Calculated properties

Compound, System, Functional, Remark, Result
gaseous MgHEt, name: ethylhydridomagnesium, ωB97M-V without VV10//ωB97X-D3(BJ), not checked against measurements, mean static electronic polarisability 8.62 Å³
"freestanding 2H-MoS2 (monolayer, 2% biaxial compressive strain) with one Mo interstitial inside the sheet", -, r2SCAN+rVV10, the same atoms are lower as another defect; not checked against measurements, ΔH_f(q = 0) vs bcc Mo 5.03 eV; neutral-state formation energy at the Mo-rich chemical potential limit 5.03 eV; neutral-state formation energy at the S-rich chemical potential limit 7.76 eV